Computed values

Calculations on Sc<sub>2</sub>CO in I4<sub>1</sub>/amd, #141 with r²SCAN yield a crystal density of 4.10 g/cm3, a ΔE vs. competing phases of -76 meV atom⁻¹ and a DOS(E<sub>F</sub>) of 0.03 per eV per atom.
Calculations on AuTaV2O8 in C2/m with r²SCAN+U yield a crystal density of 4.59 g/cm3 and a ΔE vs. competing phases of 52 meV atom⁻¹.